Simulation summary

With G0W0@ωB97X-D3(BJ)//ωB97X-D3(BJ), we obtain for gaseous PdCp(NH2) (name: amido(cyclopentadienyl)palladium) (remark: not checked against measurements) an electron binding energy of occupied level 19, numbered downward from the highest with degenerate levels taken together of 27.0 eV.

Calculations on gaseous Zr(iPr)(OMe)3 (name: isopropyltrimethoxozirconium) with G0W0@ωB97X-D3(BJ)//ωB97X-D3(BJ) (remark: not checked against measurements) yield an electron binding energy of occupied level 19, numbered downward from the highest with degenerate levels taken together of 29.8 eV and an electron binding energy of occupied level 20, numbered downward from the highest with degenerate levels taken together of 36.7 eV.

With G0W0@ωB97X-D3(BJ)//ωB97X-D3(BJ), we obtain for gaseous RhMeF2 (name: difluoro(methyl)rhodium) (remark: not checked against measurements) an electron binding energy of occupied level 19, numbered downward from the highest with degenerate levels taken together of 23.2 eV, an electron binding energy of occupied level 20, numbered downward from the highest with degenerate levels taken together of 35.0 eV and an electron binding energy of occupied level 21, numbered downward from the highest with degenerate levels taken together of 35.6 eV.

Calculations on gaseous GaMe(NEt2) (name: (diethylamido)(methyl)gallium) with G0W0@ωB97X-D3(BJ)//ωB97X-D3(BJ) (remark: not checked against measurements) yield an electron binding energy of occupied level 19, numbered downward from the highest with degenerate levels taken together of 25.2 eV, an electron binding energy of occupied level 20, numbered downward from the highest with degenerate levels taken together of 25.4 eV and an electron binding energy of occupied level 21, numbered downward from the highest with degenerate levels taken together of 27.3 eV.

With G0W0@ωB97X-D3(BJ)//ωB97X-D3(BJ), we obtain for gaseous RuOBr (name: bromooxoruthenium) (remark: not checked against measurements; a ground state's spin is unsure) an electron binding energy of occupied level 19, numbered downward from the highest with degenerate levels taken together of 29.4 eV.

Calculations on gaseous MnI3 (name: manganese triiodide) with G0W0@ωB97X-D3(BJ)//ωB97X-D3(BJ) (remark: not checked against measurements; spin-contaminated) yield an electron binding energy of occupied level 19, numbered downward from the highest with degenerate levels taken together of 20.8 eV, an electron binding energy of occupied level 20, numbered downward from the highest with degenerate levels taken together of 21.3 eV, an electron binding energy of occupied level 21, numbered downward from the highest with degenerate levels taken together of 21.8 eV and an electron binding energy of occupied level 22, numbered downward from the highest with degenerate levels taken together of 22.3 eV.

With G0W0@ωB97X-D3(BJ)//ωB97X-D3(BJ), we obtain for gaseous MoCp2Cl (name: chlorobis(cyclopentadienyl)molybdenum) (remark: not checked against measurements) an electron binding energy of occupied level 19, numbered downward from the highest with degenerate levels taken together of 22.7 eV, an electron binding energy of occupied level 20, numbered downward from the highest with degenerate levels taken together of 22.7 eV, an electron binding energy of occupied level 21, numbered downward from the highest with degenerate levels taken together of 22.9 eV and an electron binding energy of occupied level 22, numbered downward from the highest with degenerate levels taken together of 27.2 eV.

Calculations on gaseous ZrF(NMe2) (name: (dimethylamido)fluorozirconium) with G0W0@ωB97X-D3(BJ)//ωB97X-D3(BJ) (remark: not checked against measurements; a ground state's spin is unsure) yield an electron binding energy of occupied level 19, numbered downward from the highest with degenerate levels taken together of 37.8 eV.

Calculations on gaseous Pd(OH)(dmap) (name: (1-dimethylamino-2-propoxo)(hydroxo)palladium) with G0W0@ωB97X-D3(BJ)//ωB97X-D3(BJ) (remark: not checked against measurements) yield an electron binding energy of occupied level 19, numbered downward from the highest with degenerate levels taken together of 17.4 eV, an electron binding energy of occupied level 20, numbered downward from the highest with degenerate levels taken together of 19.0 eV, an electron binding energy of occupied level 21, numbered downward from the highest with degenerate levels taken together of 20.8 eV, an electron binding energy of occupied level 22, numbered downward from the highest with degenerate levels taken together of 22.9 eV, an electron binding energy of occupied level 23, numbered downward from the highest with degenerate levels taken together of 23.9 eV and an electron binding energy of occupied level 24, numbered downward from the highest with degenerate levels taken together of 24.2 eV.

With G0W0@ωB97X-D3(BJ)//ωB97X-D3(BJ), we obtain for gaseous As(NMe2)3 (name: tris(dimethylamino)arsine) an electron binding energy of occupied level 19, numbered downward from the highest with degenerate levels taken together of 20.0 eV.

With G0W0@ωB97X-D3(BJ)//ωB97X-D3(BJ), we obtain for gaseous Cu(O2CH)2 (name: bis(formato)copper) (remark: not checked against measurements) an electron binding energy of occupied level 19, numbered downward from the highest with degenerate levels taken together of 16.3 eV, an electron binding energy of occupied level 20, numbered downward from the highest with degenerate levels taken together of 16.6 eV, an electron binding energy of occupied level 21, numbered downward from the highest with degenerate levels taken together of 16.8 eV, an electron binding energy of occupied level 22, numbered downward from the highest with degenerate levels taken together of 17.3 eV, an electron binding energy of occupied level 23, numbered downward from the highest with degenerate levels taken together of 17.4 eV and an electron binding energy of occupied level 24, numbered downward from the highest with degenerate levels taken together of 17.7 eV.

Calculations on gaseous CuCl(py) (name: chloro(pyridine)copper) with G0W0@ωB97X-D3(BJ)//ωB97X-D3(BJ) (remark: not checked against measurements) yield an electron binding energy of occupied level 19, numbered downward from the highest with degenerate levels taken together of 25.5 eV, an electron binding energy of occupied level 20, numbered downward from the highest with degenerate levels taken together of 26.5 eV and an electron binding energy of occupied level 21, numbered downward from the highest with degenerate levels taken together of 30.6 eV.